First-principles data

vdW-DF2 run on zirconium sulfide ZrS₂ (#227) finished: volume = 25 Å3/atom
HSE06 hybrid DFT run on sodium manganese tin bromide Na₂MnSnBr₆ (#146) finished: lattice parameter a = 7.317 Å, lattice constant c = 19.68 Å, mass density = 3.815 g cm⁻³, ⟨d_NN⟩ = 2.783 Å
DFT (PBEsol) run on LaSbO4 (I41/a) finished: ε_s = 22
r2SCAN meta-GGA run on Sc4TiVNi6 (C2/m) finished: volume = 15 Å3/atom